Simulation summary

HSE06 with spin–orbit coupling gives holes in AgZnGaTe3 [Cm] a max. power factor/τ (Seebeck magnitude ≥ 100 μV/K, T = 300 K) of 6.7 ×10¹⁰ W/(m K² s).
r2SCAN with spin–orbit coupling predicts that CB electrons in lanthanum indium tungsten oxide LaInWO6 [P-31c] has a maximum PF/τ at 300 K of 4.3 ×10¹⁰ W/(m K² s), a maximum PF/τ at 600 K of 11 ×10¹⁰ W/(m K² s) and a maximum PF/τ at 900 K of 15 ×10¹⁰ W/(m K² s).
HSE06 with spin–orbit coupling gives electrons in PtGeSe3 [C2/m] a max. power factor/τ (Seebeck magnitude ≥ 100 μV/K, T = 300 K) of 2.6 ×10¹⁰ W/(m K² s) and a max. power factor/τ (Seebeck magnitude ≥ 100 μV/K, T = 600 K) of 7.3 ×10¹⁰ W/(m K² s).
r2SCAN with spin–orbit coupling predicts that hole carriers in Ba3MgSi2O8 [P-3] (remark: The holes are so heavy that they may hop rather than move in bands, which the calculation assumes) has a maximum PF/τ at 300 K of 8.4 ×10¹⁰ W/(m K² s), a maximum PF/τ at 600 K of 14 ×10¹⁰ W/(m K² s) and a maximum PF/τ at 900 K of 16 ×10¹⁰ W/(m K² s).